First-principles data

Calculations on a Sr₂GeSe₄(100) (Ama2)/MnS(100) (Fm3̄m) stack with r2SCAN+rVV10 yield a work of separation of 0.437 J/m², a shortest distance across of 2.81 Å and an interface dipole of -0.786 eV. With r2SCAN+rVV10, we obtain for a Hf(0001) (P6₃/mmc)/SrGa₄O₇(100) (C2/c) stack a shortest distance across of 2.08 Å and an interface dipole of -0.100 eV. Calculations on a Ti(101̄1) (P6₃/mmc)/SrHg(100) (Pm3̄m) stack with r2SCAN+rVV10 yield a work of separation of 2.59 J/m², a shortest distance across of 2.71 Å and a contact potential of 0.167 eV. Calculations on a Mg(101̄0) (P6₃/mmc)/HfO₂(100) (Pca2₁) stack, coincidence cell 2 with r2SCAN+rVV10 yield a shortest distance across of 1.98 Å and an interface dipole of -0.117 eV. With r2SCAN+rVV10 with HSE06 band edges, we obtain for CaZnF₄(001) (I4₁/a) covered by Ir(100) (Fm3̄m) (remark: this method failed a lab check: a barrier's change between two metals on one substrate) an electron barrier of 3.21 eV and a hole barrier of 4.61 eV. Calculations on a MgB₄(001) (Pnma)/BiCuS₂(001) (Pnma) stack with r2SCAN+rVV10 yield a work of separation of 1.56 J/m², a shortest distance across of 1.88 Å and an interface dipole of -0.768 eV. With r2SCAN+rVV10, we obtain for a GaN(110) (F4̄3m)/SnO₂(110) (P4₂/mnm) stack a work of separation of 1.09 J/m², a shortest distance across of 1.92 Å and an interface dipole of -0.261 eV. Calculations on a NiAl(110) (Pm3̄m)/ZnSnP₂(110) (I4̄2d) stack with r2SCAN+rVV10 (remark: this method failed a lab check: work of separation) yield a work of separation of 1.65 J/m². With r2SCAN+rVV10 with HSE06 band edges, we obtain for As₂Se₃(010) (P2₁/c) covered by RbTmS₂(101̄4) (R3̄m) (remark: 4f levels left out) a valence offset (film less substrate) of 0.0305 eV and a conduction offset (film less substrate) of 1.25 eV. With r2SCAN+rVV10 with HSE06 band edges, we obtain for SiSe₂(010) (Ibam) covered by Ag(110) (Fm3̄m), coincidence cell 4 (remark: this method failed a lab check: a barrier's change between two metals on one substrate) an electron barrier of 0.315 eV and a hole barrier of 2.34 eV. Calculations on La₅Si₃/Ge(001) with r²SCAN yield an interface energy of -0.726 J/m². Calculations on SrF₂(111) (Fm3̄m) covered by Cu(110) (Fm3̄m) with r2SCAN+rVV10 with HSE06 band edges (remark: this method failed a lab check: a barrier's change between two metals on one substrate) yield an electron barrier of 2.85 eV and a hole barrier of 6.22 eV. With r2SCAN+rVV10 with HSE06 band edges, we obtain for AlGaAs₂(112) (P4̄m2) [zincblende (110)] covered by AlInN₂(100) (Pmc2₁) [wurtzite (11-20)] a valence offset (film less substrate) of -0.925 eV and a conduction offset (film less substrate) of -0.160 eV. With r2SCAN+rVV10, we obtain for a HfO₂(111) (Fm3̄m)/CdTe(111)A (F4̄3m) stack, coincidence cell 2 a work of separation of 0.350 J/m², a shortest distance across of 2.78 Å and an interface dipole of -0.476 eV. With r2SCAN+rVV10, we obtain for K₃HSe₂O₈ [C2/c] an energy of formation of -1.42 eV per atom. Calculations on P-3m1 CaZn2P2(0001) on F-43m AlP(111)B, fit 2 with r2SCAN+rVV10 yield a work of separation of 1.35 J/m², a shortest distance across of 2.24 Å and an interface dipole of 0.648 eV. Calculations on a Pt₃Ge₂(100) (Pnma)/K₂PtS₂(001) (Immm) stack with r2SCAN+rVV10 yield a shortest distance across of 2.39 Å and an interface dipole of 4.04 eV. With r2SCAN+rVV10 with HSE06 band edges, we obtain for BiInO₃(010) (Pna2₁) covered by BaBiO₃(101̄) (C2/m) a valence offset (film less substrate) of 0.381 eV and a conduction offset (film less substrate) of -2.87 eV. With r²SCAN, we obtain for Be3Hf on amorphous Al2O3 (remark: a learned potential made the glass; this method failed a lab check: effective work function on HfO₂) an effective work function of 3.74 eV. With r2SCAN+rVV10, we obtain for a Mn₃Ga(112) (I4/mmm)/NbB₂(0001) (P6/mmm) stack, coincidence cell 2 a work of separation of 4.22 J/m², a shortest distance across of 2.60 Å and a contact potential of -0.00203 eV. Calculations on SrIn₂P₂(101̄0) (P6₃/mmc) covered by SnS(100) (Pnma) with r2SCAN+rVV10 with HSE06 band edges yield a valence offset (film less substrate) of -1.57 eV and a conduction offset (film less substrate) of -1.34 eV. With r2SCAN+rVV10, we obtain for Cu(111)/BaWO₄(001) (remark: this method failed a lab check: a work of adhesion's change between two substrates) a work of separation of 0.580 J/m², a work of adhesion (at most twice the metal's surface energy) of 0.581 J/m² and a contact angle of 133 degrees. Calculations on a Sn(100) (I4₁/amd)/TiAl₃(112) (I4/mmm) stack, coincidence cell 2 with r2SCAN+rVV10 yield a work of separation of 1.75 J/m², a shortest distance across of 2.78 Å and a contact potential of -0.0461 eV. With r2SCAN with HSE06 band edges, we obtain for Ni2Ge on Ge(110) an electron barrier of 0.660 eV and a hole barrier of -0.00750 eV. Calculations on Ga₂O₃(100) (C2/m) covered by GaO₂H(100) (Pnma), coincidence cell 2 with r2SCAN+rVV10 with HSE06 band edges yield a valence offset (film less substrate) of -0.687 eV and a conduction offset (film less substrate) of 0.670 eV. Calculations on a Fe(110) (Im3̄m)/OsSb₂(010) (Pnnm) stack with r2SCAN+rVV10 (remark: this method failed a lab check: work of separation) yield a work of separation of 2.56 J/m². Calculations on Cmc21 WP2(111) on P-3m1 BaMg2P2(0001) with r2SCAN+rVV10 with HSE06 band edges (remark: this method failed a lab check: a barrier's change between two metals on one substrate) yield an electron barrier of 0.581 eV and a hole barrier of 1.18 eV. Calculations on Pnma PbCl2(100) on P4mm BaTiO3(100) with r2SCAN+rVV10 yield a work of separation of 0.870 J/m², a shortest distance across of 2.34 Å and an interface dipole of 0.846 eV. With r2SCAN+rVV10, we obtain for an YP(100) (Fm3̄m)/RbF(100) (Fm3̄m) stack a shortest distance across of 2.53 Å and an interface dipole of 3.80 eV. Calculations on a Co₂MnGa(110) (Fm3̄m)/W(110) (Im3̄m) stack with r2SCAN+rVV10 yield a work of separation of 5.29 J/m², a shortest distance across of 2.48 Å and a contact potential of -0.0994 eV. Calculations on BiVO₄(111̄) (C2/c) covered by TiNb₃O₆(112̄0) (R3̄) with r2SCAN+rVV10 with HSE06 band edges yield a valence offset (film less substrate) of 1.75 eV and a conduction offset (film less substrate) of -0.0395 eV. Calculations on the junction between GaSb and In₀.₆₈₇₅Ga₀.₃₁₂₅As₀.₅₆₂₅Sb₀.₄₃₇₅ (substrate: GaSb(001)) with HSE06 with spin–orbit coupling yield an electron barrier from the first layer into the second of -0.626 eV, a hole barrier from the first layer into the second of 0.215 eV, a theoretical first layer's gap of 0.589 eV and a theoretical second layer's gap of 0.178 eV.